Simulation summary

compound; space group; case; method; computed electronic band gap [eV]; measured
montroydite (HgO); -; -; HSE; 2.53; band gap 2.2 eV
Br₂InRb; P4/nmm, No. 129; -; HSE; 2.59; -
HgI₅Sc; I4̄, No. 82; -; r2SCAN+rVV10; 1.45; -
LuN₆ScW₂; Pc, No. 7; -; HSE; 2.16; -
AsNaP₂S₃Se₃; R3, No. 146; start: r²SCAN; GW (G0W0@r2SCAN); 2.50; -
H₂Sr; P4/nmm, No. 129; -; HSE; 4.03; -
K2TiGeSe4; Fddd; -; r2SCAN+rVV10; 1.89; -
CsKAu2; Fm-3m; -; HSE; 0.50; -
Cl₆TaTl; C2/c, No. 15; -; r2SCAN+rVV10; 2.96; -
Al₂CdTe₄; I4̄2m, No. 121; -; r2SCAN+rVV10; 1.82; -
SrSnGeO5; C2/c; -; HSE; 4.35; -
alpha-As₂Te₃; -; -; optB86b-vdW; 0.31; band gap 1.0 eV (298 K)
Li2LuON; P3m1; -; r²SCAN; 3.62; -
F₆KLi₂Y; Fm3̄m, No. 225; -; HSE; 7.45; -
As₂Na₂Ti; Ibam, No. 72; -; HSE; 0.71; -
N₃Rb₃Re; C2/m, No. 12; -; HSE; 2.32; -
H₂S; Fmm2, No. 42; -; HSE; 4.75; -
γ-N₅P₃; Imm2, No. 44; -; HSE; 4.15; N5P3 (amorphous): optical gap 5.1 eV (film, approximate value)
BaCsF₆La; I4mm, No. 107; -; HSE; 7.38; -
BaBrN₃; P4/nmm, No. 129; -; r²SCAN; 4.30; -
ScI2Cl; C2/m; -; HSE; 3.07; -
Se₄SnSrZn; Ama2, No. 40; -; an optimally tuned hybrid with spin-orbit coupling; 2.87; Se4SnSrZn (orthorhombic): band gap 2.14 eV
InLiO₄Si; Pnma, No. 62; -; HSE; 5.15; -
IrLiSn₂; Fm3̄m, No. 225; -; GGA-PBEsol; 0.00; -